Simulation summary

According to rev-vdW-DF2, an adlayer of atomic O on Ni/Si-terminated NiSi(010) (axes b < a < c) (1.16 nm² cell) (remark: not checked against measurements; the surface itself rearranges) has an E<sub>form</sub> per adsorbate (mean, 6.9 nm⁻², O<sub>2</sub>(g) reference) of -3.59 eV, an E<sub>form</sub> per adsorbate (mean, 10.4 nm⁻², O<sub>2</sub>(g) reference) of -3.56 eV, an E<sub>form</sub> per adsorbate (mean, 11.3 nm⁻², O<sub>2</sub>(g) reference) of -3.49 eV, an E<sub>form</sub> per adsorbate (mean, 12.1 nm⁻², O<sub>2</sub>(g) reference) of -3.44 eV and an E<sub>form</sub> per adsorbate (mean, 13.9 nm⁻², O<sub>2</sub>(g) reference) of -3.35 eV.
At the rev-vdW-DF2 level, the band of the Ru-C stretch of CH bonded to two C and Ru (one mode per cell) at the reacting site after the step O-H* + RuCp2 → O-Ru(C5H5)* + CpH on SiO<sub>2</sub>(101) (α-cristobalite, 4.9 single silanols/nm²) (supercell cross-section 1.6 nm²) (remark: the product may have lower forms) shows an average length of the stretching bonds of 2.093 angstrom.
According to r2SCAN+rVV10//rev-vdW-DF2, the surface step H<sub>2</sub>O<sub>2</sub>* + Cl* → OOH* + HCl* on the (111) face of nickel (remark: the same calculation in rev-vdW-DF2 missed its lab check; only an estimate, as no saddle converged; a reactant or product has no intact minimum) has an energy barrier measured from the isolated adsorbed reactants of 0.94 eV.
According to r2SCAN meta-GGA, monoclinic Hf<sub>0.5</sub>Zr<sub>0.5</sub>O<sub>2</sub> of space group P21/c doped with La (3.12% of cation sites) and Al (3.12% of cation sites), compensated by vacancies on 1.56% of O sites (0 GPa, Hf<sub>15</sub>Zr<sub>15</sub>LaAlO<sub>63</sub> quasirandom supercell, single configuration) (remark: not checked against measurements) has a calculated band gap (counting any defect levels) of 3.98 eV.
According to LAK on r2SCAN geometries, a Zn atom (bonded to 4 O; 2.90 Å from the defect) at interstitial H (charge +1; as a hydroxyl; nearest metals Zn at 2.4 Å, In at 2.7 Å, Zn at 2.9 Å, Ga at 3.0 Å and Zn at 3.0 Å) in InGaZnO<sub>4</sub> (amorphous, quench rate = 3 K/ps) (remark: such values missed their lab check; a learned potential made the glass; includes a lasting rearrangement of the glass) has a ⁶⁷Zn quadrupole coupling constant (C_Q) of 15.9 MHz.
At the rev-vdW-DF2 level, atomic H coadsorbed with 9.1 preadsorbed C atoms per nm² on Mo(110) (cell cross-section 1.75 nm^2) (remark: the surface itself rearranges; the layer rearranges into a lower form than its reference; may include a further rebuilding of the surface) shows a shortest H–Mo bond length between adsorbate and surface of 1.91 angstrom.
According to r2SCAN+rVV10, polar orthorhombic (Pca21) Hf<sub>0.5</sub>Zr<sub>0.5</sub>O<sub>2</sub> with In on 18.8% of the cation sites and compensating vacancies on 4.69% of the O sites (0 GPa, Hf<sub>13</sub>Zr<sub>13</sub>In<sub>6</sub>O<sub>61</sub> quasirandom supercell, single configuration) (remark: the polar phase is strongly distorted; a more distorted form of the stress-free polar phase is lower) has an effective coordination number of oxygen of 3.4 and an average bond distance of O to its bonded neighbors of 2.143 angstrom.
According to transition-state theory on r2SCAN+rVV10, H2 adsorbed on AlN(0001) with every outermost Al atom capped by NH<sub>2</sub> or NH<sub>3</sub> in a 3:1 ratio, after MoO<sub>2</sub>Cl<sub>2</sub> reacts at N-H* to give N-MoO<sub>2</sub>Cl* and HCl (1.00 nm² surface unit cell, gas-phase pressure of 10 Pa) (remark: not checked against measurements; the polar slab has an unscreened field; the precursor's own reaction is doubtful; the reference surface relaxed to a lower form) has a log10 of the equilibrium site occupancy (fraction of sites) by the intact molecule at 250 °C, neglecting reactions of -7.4.
At the transition-state theory on r2SCAN+rVV10 level, the reaction P=O + H2O → P(OH)-OH of one molecule with one P=O bond in phosphorus-doped oxide (PSG) with 1 P per 8 Si (Si<sub>32</sub>P<sub>4</sub>O<sub>74</sub> cell) (at a 1.45 Å bond chosen as representative, where the P under attack has four O neighbors at 1.45, 1.55, 1.55 and 1.59 Å and the O of the double bond is bonded to 1 P) (remark: not checked against measurements; the glass is a bond-switching model; no tunnelling or back reaction) shows a pre-exponential factor including the ZPE term at 25 °C (log10 of the value in s⁻¹) of 13.4, a log10(k/s⁻¹) at 400 °C, with the molecule already next to the bond of 0.4, a log₁₀ k<sub>eff</sub> (effective rate per bond in s⁻¹, equilibrium with 1 bar gas, 400 °C) of -2.7, a pre-exponential factor including the ZPE term at 400 °C (log10 of the value in s⁻¹) of 12.5, a log10(k/s⁻¹) at 900 °C, with the molecule already next to the bond of 5.2 and a log₁₀ k<sub>eff</sub> (effective rate per bond in s⁻¹, equilibrium with 1 bar gas, 900 °C) of 0.6.
At the ωB97M-V//ωB97X-D3(BJ) level, the gas-phase ion-pair formation e⁻ + AlMeCl2 → AlCl2⁻ + CH3⁺ + e⁻ (remark: not checked against measurements) shows a thermochemical reaction threshold ΔE(0 K) of 10.97 eV.
At the PBE0-D3(BJ)//ωB97X-D3(BJ) level, gaseous LaI2(OH) (name: hydroxodiiodolanthanum) (remark: not checked against measurements) shows a vertical ionization energy of 8.86 eV, a first adiabatic ionization energy (cation relaxes to a rearranged structure) of 8.15 eV and an electron affinity E(optimized neutral) − E(optimized anion) of 1.29 eV.
According to LAK on r2SCAN geometries, an O atom (bonded to 4 Zn; 3.86 Å from the defect) at interstitial H (charge -1; as a hydroxyl; nearest metals Zn at 2.4 Å, Zn at 2.4 Å, In at 2.6 Å, Zn at 2.7 Å and Zn at 2.7 Å) in amorphous In-Ga-Zn oxide (In:Ga:Zn = 1:3:6) (remark: such values missed their lab check; a learned potential made the glass; metals trap two of the electrons, and in HSE06 such forms are almost never as stable as charge +1) has a nuclear quadrupole coupling constant C_Q of ¹⁷O of 2.92 MHz.
According to transition-state theory on RPBE with r2SCAN+rVV10's prefactor, Bi/Cu(111) (single adatom) (remark: the same calculation in r2SCAN+rVV10 missed its lab check on barriers; only a scale, as the barrier is under 3 kT) has a hopping rate per path in the easiest direction at 25 °C of 2.6e+11 s⁻¹, a hopping rate per path in the easiest direction at 100 °C of 3.4e+11 s⁻¹, a hopping rate per path in the easiest direction at 250 °C of 4.6e+11 s⁻¹ and a hopping rate per path in the easiest direction at 400 °C of 5.5e+11 s⁻¹.
At the PBEsol ΔSCF on r2SCAN+rVV10 geometries level, a C atom (in C5HF6O2; bonded to O and 2 C; one of 2 alike) of reacted hexafluoroacetylacetone (enol) (split into C5HF6O2 (on Zr) and H (on O)) on bare monoclinic ZrO2(-111) (coverage 0.75 per nm²) (remark: its lab check passed, but had no case like this; other products may be lower; less sure, as electrons probably drifted into a level that the hole pulls down) shows a BE(C 1s) relative to E<sub>vac</sub> of the surface prior to adsorption (single-line experimental calibration) of 292.80 eV.
At the ωB97M-V//ωB97X-D3(BJ) level, the gas-phase dissociation GeMe(OH)2⁻ → GeMe(OH)⁻ + OH (remark: not checked against measurements) shows a dissociation energy at 0 K of 4.32 eV.
According to DFT (PBEsol), Ru/Pt(100) (single adatom) (remark: the same calculation in r2SCAN+rVV10 missed its lab check on metal adatoms) has an adatom adsorption energy E<sub>ads</sub> (gas-phase atom as zero, negative if bound) of -6.360 eV.
According to HSE06 on r2SCAN geometries, an O atom (bonded to 3 Ga; 3.16 Å from the defect) at interstitial H (charge -1; as a hydroxyl; nearest metals Ga at 2.5 Å, Ga at 2.5 Å, Ga at 2.6 Å, Ga at 2.7 Å and Ga at 2.7 Å) in a-Ga<sub>2</sub>O<sub>3</sub> (remark: such values missed their lab check; a learned potential made the glass; metals trap two of the electrons, and in HSE06 such forms are almost never as stable as charge +1; includes a lasting rearrangement of the glass) has a nuclear quadrupole coupling constant C_Q of ¹⁷O of 4.94 MHz.
According to HSE06 on r2SCAN geometries, an In atom (neighbours O at 2.12, 2.18, 2.23, 2.24 and 2.32 Å; nearest metal Ga at 3.39 Å; 2.28 Å from the defect) at an O vacancy (charge +1; the missing O was bonded to 1 In and 2 Ga; nearest metals Ga at 1.8 Å, Ga at 2.1 Å, In at 2.3 Å, In at 3.1 Å and In at 3.5 Å) in In-Ga-O in the amorphous phase (In:Ga at. ratio 2:1) (remark: not checked against measurements; a learned potential made the glass; it may ionize in a larger cell; this method's Ga and In couplings were 30 to 70% too small in two measured radicals; the isotropic part lacks core polarization; this form is never the stable one in HSE06) has an isotropic ¹¹⁵In HFCC of 916 MHz, a weakest principal hyperfine coupling to the indium-115 nucleus of 893 MHz, a ¹¹⁵In hyperfine interaction along the principal axis of second-strongest coupling of 896 MHz and a ¹¹⁵In hyperfine coupling tensor principal component (largest in magnitude) of 957 MHz.
At the RPBE ΔSCF on r2SCAN+rVV10 geometries level, a C atom (in C2H3O; bonded to 3 H and C) of reacted acetic acid (split into C2H3O (on Ta) and OH (on Ta)) on structurally distorted (100)-oriented cubic TaN with a bare surface (coverage 0.65 × 10¹⁴ cm⁻²) (remark: not checked against measurements; the thin slab distorts; the surface is metastable, as it has a lower form; the slab is probably too thin, so it may be 0.4 eV off; other products may be lower) shows a C 1s core-level shift relative to C bonded to 3 H and one C in gas-phase AcOH after adding the work function of the adsorbate-free surface of -3.31 eV.
At the PBE0-D3(BJ)//ωB97X-D3(BJ) level, the gas-phase ion-pair formation e⁻ + MoF2Cl3 → MoFCl3⁺ + F⁻ + e⁻ (remark: not checked against measurements) shows a thermochemical reaction threshold ΔE(0 K) of 9.16 eV.
At the RPBE on rescaled rev-vdW-DF2 geometries level, N in place of one Al atom 2.8 Å below the Al-terminated RuAl(100) surface (N relaxes off the site) (remark: the same calculation in rev-vdW-DF2 missed its lab check on pure metals) shows a substitution energy of N for Al (N referenced to gas-phase NH<sub>3</sub> minus 3/2 H<sub>2</sub>, Al to solid Al) of 4.65 eV and a segregation energy ΔE<sub>seg</sub> referenced to a like site 5.8 Å beneath the surface (negative values favour this site) of -0.31 eV.
At the harmonic transition-state theory on RPBE//rev-vdW-DF2 level, SiHCH2CHCH2* → SiCH2CHCH2* + H* on Co/Si-terminated CoSi(100) shows a base-10 logarithm of the forward reaction rate constant in s⁻¹ at 200 °C of 10.5, a base-10 logarithm of the forward reaction rate constant in s⁻¹ at 300 °C of 11.0, a base-10 logarithm of the forward reaction rate constant in s⁻¹ at 400 °C of 11.4 and a base-10 logarithm of the per-site reverse rate constant in s⁻¹ at 300 °C and unit coverages of 12.8.
At the transition-state theory on r2SCAN+rVV10 level, the reaction [C4H9S]* + MoCl5 → Cl* + [C4H9S]MoCl4 at a full inhibitor layer of butanethiol (bound by BuSH + OH* → C4H9S* + H2O; 3.1 per nm²), less one molecule per cell, on a-Ta<sub>2</sub>O<sub>5</sub> with an OH site density of 4.7 sites/nm² (1.27 nm² surface unit cell, gas-phase pressure of 10 Pa) (remark: not checked against measurements; one patch of a glass that a learned potential made; the slab has a lower form; with estimated vibrations) shows a log10(ν / s⁻¹) of the reaction out of the adsorbed state at 400 °C of 13.2 and a base-10 logarithm of the reactive sticking coefficient, 400 °C of 0.0.
According to r2SCAN meta-GGA, an interstitial H atom near the interface of Al<sub>2</sub>O<sub>3</sub> with Al<sub>0.25</sub>Ga<sub>0.75</sub>N(0001) (a-Al<sub>2</sub>O<sub>3</sub>/Al<sub>0.25</sub>Ga<sub>0.75</sub>N(0001) (Ga face) interface 1, 3.8 Å into the a-Al<sub>2</sub>O<sub>3</sub>, 1 O bonded at q = +1, 2 Al bonded at q = -1) (remark: one site in one model; one charge is only metastable; its depth differs with its charge; the same calculation in HSE06 missed its lab check) has an ε(+1/0) − E<sub>VBM</sub>, Al<sub>0.25</sub>Ga<sub>0.75</sub>N of 3.85 eV.